Computed values

Pca21 Hf$_{0.5}$Zr$_{0.5}$O$_{2}$ with S replacing 6.25% of the anions, stress-free, one Hf$_{16}$Zr$_{16}$O$_{60}$S$_{4}$ SQS, most favourable unconstrained ferroelectric reversal path identified in a cell of 32 f.u. by DFT-r2SCAN (remark: not checked against measurements; the path passes a structure below both polar states) => polarization switching barrier 20.7 meV per formula unit
first transition state in the aqueous cleavage of the Zn-O bond of Zn(OH)(H2O)2-OGa(OH)2(H2O) (a cluster model of an oxide of In, Ga, Zn or Sn, such as IGZO or ITO) by HF2⁻, 3 further explicit waters, etchant at 1 mol/L, a path on which the metal first binds the new group; at this point: Zn-F forms by B3LYP-D4/C-PCM => magnitude of the imaginary frequency ν‡ 95 cm^-1, angle between the forming bond and the leaving-group bond 95 °
monoclinic ZrO2 [P21/c], Ta on Zr's site next to a vacancy of O, in its lowest form at each charge by DFT-HSE06 (remark: not checked against measurements) => lowest of the three principal elastic dipole components, charge -1, Fermi level pinned to the VBM (positive = lattice dilation) -9.5 eV, intermediate principal value of the elastic dipole tensor (positive = expansive) for charge state -1, Fermi level at the VBM -4.7 eV, highest principal component of the elastic dipole tensor, P$_{max}$ (charge state -1, Fermi level at the valence band maximum, positive for expansion of the host) -1.3 eV
Zr monomer on bare MgO(100) by r2SCAN+rVV10 (remark: this method missed its lab check on barriers; assumes that the spin changes freely along the path; functionals disagree on its spin) => lowest hopping diffusion barrier 0.651 eV
Mo [Im-3m, #229], periodically ordered alloy containing 1 Nb_Mo per 16 Mo lattice sites, Mo$_{15}$Nb (Pm-3m), neutral cell, [100] uniaxial tension with lateral and shear stresses relaxed by DFT-PBEsol => σ$_{true}$ (tension, ε = 12.5%) 29.9 GPa, σ$_{true}$ (tension, ε = 13.8%) 29.6 GPa, σ$_{true}$ (tension, ε = 15%) 28.5 GPa
alpha-quartz SiO2 [P3221], P on Si's site next to interstitial H, net spin 1 μB at charge -1 and 0 μB at charge -2, in a metastable form at charge -1 by HISS (remark: one charge is never the lowest (negative U); the pair isn't bound at some charges; such values missed their lab check) => photon energy of vertical emission on electron capture at charge -1, if radiative 1.37 eV, vertical absorption energy for exciting an electron from the defect at charge -2 to the conduction band 5.06 eV, vertical emission energy for radiative capture of a hole by the defect in charge state -2 3.92 eV, vertical excitation energy from the VBM to the defect level, initial charge state -1 7.60 eV
AsGa, C$_\text{As}$-V$_\text{As}$ complex, total spin moment of 1 μB in the +1 charge state and 0 μB in the 0 charge state by DFT-r2SCAN (remark: one charge is never the lowest (negative U); one vibration describes it poorly; one charge would lose its carrier to a band; from an extrapolated curve; such barriers missed their lab check, and real ones can be far lower) => Marcus activation energy for electron capture by the defect in charge state +1 0.09 eV, Marcus barrier height for hole trapping at the defect with charge 0 0.22 eV
cubic O$_{3}$Y$_{2}$ [Ia-3, #206], N$_\text{O}$-Si$_\text{Y}$ complex, charge 0, C1 symmetry, local vibrational mode: the highest of 4, mainly a stretch of Si-N by DFT-r2SCAN => fractional contribution of the defect's nitrogen atom to the kinetic energy of the mode 0.63, fractional contribution of the defect's silicon atom to the kinetic energy of the mode 0.31, angular deviation from ⟨111⟩ of the motion of the nitrogen atom in the defect 5 °
amorphous sp²-bonded BN, reaction B-N + H2S → B-SH + H-N of one molecule with one B-N bond, at one 1.41 Å bond picked for a low transition state, with the attacked B bonded to 3 N, and the leaving N to 3 B at angles of 112° and 123° to the bond by r2SCAN+rVV10 (remark: the glass is a bond-switching model) => calculated zone-center band gap of the bare supercell before adding the molecule 2.40 eV, calculated zone-center band gap of the supercell with the intact molecule next to the reaction site 2.41 eV
gas-phase dissociative ionization e⁻ + SnMe3(NiPr2) → SnMe3 + NiPr2⁺ (rearranged) + 2 e⁻ by B2GP-PLYP-D3(BJ)//ωB97X-D3(BJ) (remark: not checked against measurements) => thermodynamic energy threshold E$_{thr}$ at 0 K 7.31 eV
diamond cubic Si [Fd-3m], C on Si's site next to Te on Si's site, charge +1, spin 1/2, about C3v symmetry, nucleus: C with 3 Si at 1.92 Å, part of the defect and with the most spin by DD-PBE0 on HSE06 geometries (remark: sensitive to the k-mesh) => Voronoi atomic spin population ρ 0.511 electrons
N-adatom-decorated GaN(0001)-(2×2) covered with H apart from the reacting site, reaction OH* + H* → H2O(g) (recombinative desorption) at an adatom and the nearest rest atom (N-H and Ga-OH), cell cross-section 1.05 nm² parallel to the surface by r2SCAN+rVV10 (remark: this method missed its lab check on barriers; other bonds change too; the saddle may be that of another motion) => energy barrier of the reverse surface reaction, from adsorbed products 2.60 eV, effective energy barrier including the desorption step (largest climb from any state to any later state) 3.61 eV